Within r2SCAN+rVV10, the (100) surface plane of cubic ordered In$_{0.875}$Al$_{0.125}$P (F$\bar{4}$3m) (half a layer of In termination above 4 P) is found to have a perpendicular relaxation of the outermost indium atoms away from the slab's central plane of -1.12 Å.
The (100) surface plane of tetragonal Ca$_4$InO$_5$ (I4/m) (half a layer of InO termination above CaO) was studied in r2SCAN meta-GGA, where its perpendicular relaxation of the outermost indium atoms away from the slab's central plane equals 0.38 Å and its perpendicular relaxation of the outermost oxygen atoms away from the slab's central plane equals -0.32 Å.